Computed values

Crystal, Case, Method, Remark, Result
O vacancy with added H near the amorphous La₂O₃/amorphous SiO₂ interface, at a depth of 1.8 Å in amorphous La₂O₃ from interface 1, DFT-HSE06, one site in one model; a lower electronic state wasn't relaxed; not checked against measurements, "E_b(H) at E_F = E_C of a-La₂O₃ (vs. free H atom, E_b > 0 means bound) 3.90 eV"
Fe on Ga's site with added H near the interface of Si3N4 on the polar faces of GaN, "3.2 Å inside GaN from interface 1, Si₃N₄/GaN on the (0001) Ga face", DFT-r2SCAN, one site in one model; not checked against measurements, energy released on binding a free H atom when E_F lies at the top of the GaN valence band 3.13 eV
Si₀.₇₅Ge₀.₂₅(001)/SiO₂ interface with Si₀.₇₅Ge₀.₂₅ pseudomorphically strained to Si, "Si dangling bond (backed by two Si and one Ge, a centre of the Pb family) with added H near the interface, depth in Si₀.₇₅Ge₀.₂₅ = 0.9 Å, relative to interface 1", DFT-HSE06, one site in one model; a lower structure may be missing; this method missed its lab check, energy required to remove the H atom to a free neutral atom at fixed defect charge 0 3.43 eV; energy released on binding a free H atom when E_F lies at the top of the Si₀.₇₅Ge₀.₂₅ valence band 3.43 eV; energy released on binding a free H atom with the Fermi level in the middle of the Si₀.₇₅Ge₀.₂₅ band gap 3.43 eV; binding energy with respect to free atomic hydrogen for a Fermi level at the Si₀.₇₅Ge₀.₂₅ conduction-band edge (positive means favourable) 3.08 eV
N_O accompanied by added H near the interface of an a-SiO₂ layer on a-InGaZnO₄ (model #2), at a depth of 3.5 Å in amorphous InGaZnO₄ from interface 2, DFT-r2SCAN, one site in one model; includes a wider rearrangement of the stack; the passivant doesn't stay bonded at the defect; not checked against measurements, energy required to remove the H atom to a free neutral atom at fixed defect charge +1 5.00 eV